First-principles data

tetragonal Y3Ag2Ga (space group P4/mmm) was studied in DFT-r2SCAN, where its closest Y–Ga contact distance equals 3.10 Å and its closest Y–Ag contact distance equals 3.13 Å.

Within DFT-r2SCAN, CsAcZnO3 (space group P21/m) is found to have a closest Zn–O contact distance of 1.89 Å, a closest Ac–O contact distance of 2.44 Å and a closest Cs–O contact distance of 3.01 Å.

monoclinic InAtBr2 (space group C2/m) was studied in r2SCAN+rVV10, where its closest In–Br contact distance equals 2.72 Å and its closest In–At contact distance equals 2.97 Å.

orthorhombic Sc3Ni4Ge4 (space group Immm) was studied in DFT-r2SCAN, where its closest Ni–Ge contact distance equals 2.28 Å, its closest Sc–Ge contact distance equals 2.85 Å and its closest Sc–Ni contact distance equals 2.89 Å.